DFT results

WMo6Cr (#123) | DFT-r2SCAN | magnitude of the Cr spin magnetic moment with spin-orbit coupling: 1.28 μ_B | net spin moment μ_S from a spin-orbit calculation: 0.42 μB per formula unit
K4FeNp3O12 (#229) | DFT-r2SCAN | magnitude of the Fe spin magnetic moment with spin-orbit coupling: 3.54 μ_B
YbFeNiGe2 (#119) | DFT-r2SCAN | magnitude of the Fe spin magnetic moment with spin-orbit coupling: 2.57 μ_B
SrGdAuTe3 (#63) | r2SCAN+rVV10 | magnitude of the Gd spin magnetic moment with spin-orbit coupling: 7.00 μ_B
NiPdAu (#129) | DFT-r2SCAN | magnitude of the Ni spin magnetic moment with spin-orbit coupling: 0.86 μ_B | net spin moment μ_S from a spin-orbit calculation: 0.92 μB per formula unit
FeCo2Ir (#123) | DFT-r2SCAN | magnitude of the Fe spin magnetic moment with spin-orbit coupling: 3.11 μ_B | magnitude of the Co spin magnetic moment with spin-orbit coupling: 2.06 μ_B | magnitude of the Ir spin magnetic moment with spin-orbit coupling: 0.71 μ_B | net spin moment μ_S from a spin-orbit calculation: 7.65 μB per formula unit
CoGaTeO6 (#15) | r2SCAN+U | magnitude of the Co spin magnetic moment with spin-orbit coupling: 3.07 μ_B
CsGeVI6 (#5) | r2SCAN+U+rVV10 | magnitude of the V spin magnetic moment with spin-orbit coupling: 2.08 μ_B | net spin moment μ_S from a spin-orbit calculation: 2.02 μB per formula unit
Mn2Fe3Sb(PO4)6 (#146) | r2SCAN+U | magnitude of the Mn spin magnetic moment with spin-orbit coupling: 4.32 μ_B | magnitude of the Fe spin magnetic moment with spin-orbit coupling: 4.02 μ_B | net spin moment μ_S from a spin-orbit calculation: 5.00 μB per formula unit
GdAu (#63) | DFT-r2SCAN | magnitude of the Gd spin magnetic moment with spin-orbit coupling: 7.10 μ_B
MnIn2IO8 (#65) | DFT-r2SCAN | magnitude of the Mn spin magnetic moment with spin-orbit coupling: 3.21 μ_B
Ta3Mn7FeAl (P3m1) | DFT-r2SCAN | magnitude of the Fe spin magnetic moment with spin-orbit coupling: 1.93 μ_B
Ba2Eu2Sb2O (#139) | r2SCAN+rVV10 | magnitude of the Eu spin magnetic moment with spin-orbit coupling: 6.63 μ_B | net spin moment μ_S from a spin-orbit calculation: 13.93 μB per formula unit
K2IrO4 (#12) | DFT-r2SCAN | magnitude of the Ir spin magnetic moment with spin-orbit coupling: 0.34 μ_B
Na3Tl2CaO6 (#12) | DFT-r2SCAN | magnitude of the O spin magnetic moment with spin-orbit coupling: 0.16 μ_B | net spin moment μ_S from a spin-orbit calculation: 1.00 μB per formula unit
FePt4Cu3 (P4/mmm) | DFT-r2SCAN | magnitude of the Fe spin magnetic moment with spin-orbit coupling: 3.47 μ_B | magnitude of the Pt spin magnetic moment with spin-orbit coupling: 0.18 μ_B | net spin moment μ_S from a spin-orbit calculation: 4.17 μB per formula unit